{"compound": "L12 FePd3", "space_group": "Pm-3m", "system": "at 2.5 GPa", "method": "DFT-PBEsol", "density of states within about 0.2 eV of the Fermi energy [states/eV per atom]": 0.891, "spin polarisation in the vicinity of the Fermi level [%]": -51.73, "highest spin magnetic moment among all atomic sites [Bohr magnetons]": 3.310, "measured": "FePd3 (AuCu3 type, Pm-3m) at ambient pressure: ordered moment = 2.73 μB (for Fe, literature value, atomic order possibly incomplete)"}
{"compound": "Au₄Cu₃Zn", "space_group": "I4/mmm", "method": "DFT (LDA)", "density of states within about 0.2 eV of the Fermi energy [states/eV per atom]": 0.303}
{"compound": "L21 MnFe₂Si", "system": "biaxial ε_∥ = -1.5%, (001) plane", "method": "MS-B86bl", "density of states within about 0.2 eV of the Fermi energy [states/eV per atom]": 0.537, "mean carrier speed at the Fermi energy [10⁵ m/s]": 1.692, "spin polarisation in the vicinity of the Fermi level [%]": 99.61, "highest spin magnetic moment among all atomic sites [Bohr magnetons]": 2.516, "average in-plane stress (tensile positive) [GPa]": 0.795}
{"compound": "L12 Fe₃Ga", "space_group": "Pm3̄m", "system": "uniaxial [110] strain of -1%", "method": "SCAN", "density of states within about 0.2 eV of the Fermi energy [states/eV per atom]": 0.409, "mean carrier speed at the Fermi energy [10⁵ m/s]": 3.534, "spin polarisation in the vicinity of the Fermi level [%]": -51.70, "highest spin magnetic moment among all atomic sites [Bohr magnetons]": 2.518, "measured": "unstrained Fe3Ga (Fm-3m): ordered moment = 2.18 μB (for Fe, 298 K, site D)"}
{"compound": "La₂Nb₂C₃", "space_group": "C2/m", "method": "DFT-PBEsol", "density of states within about 0.2 eV of the Fermi energy [states/eV per atom]": 0.747}
{"compound": "Fe₅Co₂Ni", "space_group": "R3m", "system": "biaxial ε_∥ = +3.6%, (0001) plane", "method": "HSEsol", "density of states within about 0.2 eV of the Fermi energy [states/eV per atom]": 0.213, "spin polarisation in the vicinity of the Fermi level [%]": 8.86, "highest spin magnetic moment among all atomic sites [Bohr magnetons]": 3.296}
{"compound": "LiB", "space_group": "P6₃/mmc", "method": "DFT-r2SCAN", "density of states within about 0.2 eV of the Fermi energy [states/eV per atom]": 0.152}
{"compound": "Ni5PbAs", "space_group": "P4/mmm", "system": "on the lattice of Ni5GeAs", "method": "HISS", "density of states within about 0.2 eV of the Fermi energy [states/eV per atom]": 0.319}
{"compound": "MnPd₅Si", "space_group": "P4/mmm", "method": "DFT (LDA)", "density of states within about 0.2 eV of the Fermi energy [states/eV per atom]": 0.354, "spin polarisation in the vicinity of the Fermi level [%]": 29.31, "highest spin magnetic moment among all atomic sites [Bohr magnetons]": 3.527, "E_MCA (positive: easy axis, negative: easy plane) [meV per atom]": -0.040, "MCA energy density (+ easy axis, − easy plane) [MJ/m³]": -0.451, "orbital moment m_orb of the most strongly magnetic element [Bohr magnetons]": 0.024}
{"compound": "Co₃Ir₂Si₅", "space_group": "C2/m", "method": "optB88-vdW", "density of states within about 0.2 eV of the Fermi energy [states/eV per atom]": 0.503}
{"compound": "Zr₄RuNi", "space_group": "P4/mmm", "method": "DFT-r2SCAN", "density of states within about 0.2 eV of the Fermi energy [states/eV per atom]": 0.874}
{"compound": "NaZn₄As₃", "space_group": "R3̄m", "system": "+1.6% uniaxial deformation along [112̄0], cell otherwise fixed", "method": "WC", "density of states within about 0.2 eV of the Fermi energy [states/eV per atom]": 0.024}
{"compound": "PbInN", "space_group": "P4/nmm", "method": "rev-vdW-DF2", "density of states within about 0.2 eV of the Fermi energy [states/eV per atom]": 0.377}
{"compound": "Zr₄CrN₅", "space_group": "R3̄m", "system": "uniaxial [0001] strain of +3.6%", "method": "DFT (LDA)", "density of states within about 0.2 eV of the Fermi energy [states/eV per atom]": 0.315, "spin polarisation in the vicinity of the Fermi level [%]": -12.24, "highest spin magnetic moment among all atomic sites [Bohr magnetons]": 1.959}
{"compound": "HfTiSe2Te2", "space_group": "P-3m1", "method": "HSE06+D3(BJ)", "remark": "doubtful", "density of states within about 0.2 eV of the Fermi energy [states/eV per atom]": 0.281}
{"compound": "BaMoH₆", "space_group": "R3̄m", "method": "DFT (LDA)", "density of states within about 0.2 eV of the Fermi energy [states/eV per atom]": 0.270, "spin polarisation in the vicinity of the Fermi level [%]": -50.63, "highest spin magnetic moment among all atomic sites [Bohr magnetons]": 1.616}